DFT results

orthorhombic ordered Sn₀.₂₅Si₀.₇₅ (Cmcm) was studied in LDA, where its theoretical band gap equals 0.15 eV.